polar o-ZrO2 co-doped on the cation sublattice with Ga (3.12%) and Ta (3.12%), zero stress, one Zr30GaTaO64 SQS supercell, coherent switching path through the t-phase | HSE06 on r²SCAN+rVV10 geometries (remark: not checked against measurements) | switching barrier 28.2 meV per formula unit
H-transfer step from adsorbed CH3C(C)C(C)CH2 to the Ru(10-15) surface, CH3C(C)C(C)CH2* → CH2C(C)C(C)CH2* + H* | rev-vdW-DF2 | C-H distance in the transition state (breaking bond) 1.55 Å | magnitude of the transition state's imaginary frequency (rigid slab) 911 cm-1 | net Bader charge on the adsorbate in the transition state -1.30 e | zero-point correction to the forward barrier -0.17 eV
two-atom system of uncharged Se and Sn in free space, state: lowest found, energy reference: free atoms | scalar-relativistic Hartree-Fock (remark: not checked against measurements) | interaction energy (1.3 Å apart) 53.52 eV | interaction energy (1.4 Å apart) 35.04 eV | interaction energy (1.5 Å apart) 22.43 eV | interaction energy (1.6 Å apart) 13.75 eV | interaction energy (1.8 Å apart) 3.721 eV | interaction energy (2 Å apart) -0.642 eV
free-standing ZrO2 slab (parent phase: tetragonal P42/nmc, orientation: (101), cation layers: 6), indexed on a 3.6 × 3.6 × 5.2 Å cell, bare, doped with 1 Ti for Zr per 45 Å² cell, dopants in the outermost cation layer | r²SCAN+rVV10 (remark: not checked against measurements) | solution energy (taking up rutile TiO2 and giving off monoclinic ZrO2) 0.287 eV per Ti | change on doping in the vacuum-level step (face near the dopants minus far face) -0.11 eV
a-InGaZnO4 cooled at a rate of 3 × 10¹² K/s, O atom (bonded to 2 In, 1 Ga and 1 Zn; 3.08 Å from the defect) at an O vacancy holding one H (charge +1; as H on metal; the missing O was bonded to 1 In, 1 Ga and 1 Zn; nearest metals In at 1.7 Å, Ga at 2.1 Å, Zn at 2.2 Å, Zn at 2.8 Å and Ga at 3.0 Å) | DFT-r2SCAN (remark: such values missed their lab check; a learned potential made the glass) | quadrupole coupling C_Q of ¹⁷O -1.91 MHz | field-gradient asymmetry η 0.79
gas-phase DEA channel Ga(OH) + e⁻ → Ga⁻ + OH | PBE0-D3(BJ)//ωB97X-D3(BJ) (remark: not checked against measurements; an atom's spin-orbit lowering may be too small) | thermochemical threshold energy at 0 K 4.21 eV
imidazole adsorbed on α-cristobalite SiO2(101) with 2.4 OSiMe3 and 2.4 OH per nm², molecularly adsorbed at 0.61 per nm² | RPBE-D3//r²SCAN+rVV10 (remark: not checked against measurements; one of several forms of this termination) | adsorption energy (negative if bound) -0.74 eV
SiO2/Si(001), Si atom (bonded to 1 H at 1.48 Å and 3 Si at 2.31 to 2.35 Å; bonded to the added H; 2.0 Å into the Si from the interface) at N on Si's site with added H (charge 0; 3.5 Å into the Si from the interface) in a stack | PBEsol ΔSCF on HSE06 geometries (remark: atoms' shifts narrowly missed their lab check; one small model of the interface; the frozen core made Si's shifts 12% too large in test molecules) | core-level Si 2p binding-energy shift (relative to the mean line inside the Si without the defect) -0.14 eV | initial-state part of the Si 2p shift (relative to the mean line inside the Si without the defect) -0.46 eV | final-state (screening) part of the Si 2p shift (relative to the mean line inside the Si without the defect) 0.32 eV
gas-phase reaction Se(NMe2)2 + H2O → Se(NMe2)(OH) + HNMe2 | CCSD(T)//ωB97M-V (remark: not checked against measurements; the barrier from the reactants' complex may be much higher) | activation enthalpy at 298 K (one step, from separated reactants) 148.1 kJ/mol
Cl transfer from Al(N(CH3)2)3Cl* to the Al/Ni-terminated NiAl(110) surface to give Al(N(CH3)2)3* and Cl* | RPBE//rev-vdW-DF2 | activation barrier from the adsorbed reactant 0.41 eV
the gas-phase dissociative electron attachment e⁻ + IrMeCl3 → IrCl3 + CH3⁻ | CCSD(T)//ωB97X-D3(BJ) (remark: not checked against measurements) | thermochemical threshold energy at 0 K 2.21 eV
two-atom system of uncharged P and Kr in free space, lowest electronic state found, interaction energy divided by the bare nuclear Coulomb repulsion | scalar-relativistic r²SCAN (remark: not checked against measurements) | screening function (3 Å apart) 9.19e-05 | screening function (3.25 Å apart) 4.02e-05 | screening function (3.5 Å apart) 1.44e-05
rock salt TiC | optB88-vdW//rev-vdW-DF2 (remark: not checked against measurements) | harmonic free energy of formation at 200 °C -0.933 eV/atom | harmonic free energy of formation at 300 °C -0.929 eV/atom | harmonic free energy of formation at 400 °C -0.924 eV/atom
an O vacancy with added S near the interface of amorphous Al2O3 on amorphous InGa3Zn2O8, 0.7 Å into the amorphous Al2O3 from interface 1 | DFT-HSE06 (remark: one site in one model; its depth differs with its charge; this method missed its lab check) | isotropic S-33 hyperfine coupling of the atom with the most spin (charge state +3) 22.5 MHz
gas-phase reaction Fe(acac)3 + H2O → Fe(OH)(acac)2 + Hacac, acac: acetylacetonato | ωB97M-V//PBE0-D3(BJ) (remark: not checked against measurements; a ground state's spin is unsure) | reaction enthalpy at 298 K 60.2 kJ/mol | Gibbs energy of reaction at 298 K and 1 bar 42 kJ/mol | Gibbs energy of reaction at 500 K and 1 bar 29 kJ/mol | Gibbs energy of reaction at 700 K and 1 bar 15 kJ/mol
bare WC(0001), ending in W versus methylated amorphous SiO2 (a model of SiOCH), with 2.8 Si-CH3 and 1.4 OH per nm², initial uptake of bis(ethylcyclopentadienyl)ruthenium after the inhibitor aniline (100 Pa; a full layer wherever it stays), precursor partial pressure 10 Pa | transition-state theory on r²SCAN+rVV10 (no better than guessing on published processes) (remark: this method missed its lab check on sticking probabilities; first steps on ideal surfaces, not a film's selectivity; one patch of a glass that a learned potential made; the slab may have a lower form; this approach missed its lab check on selectivity; uptake on SiOCH is rough; uptake on WC(0001) may be too high) | log10 of the uptake rate on WC(0001) over that on SiOCH (250 °C) 11.1 | log10 of the uptake rate on WC(0001) over that on SiOCH (350 °C) 8.5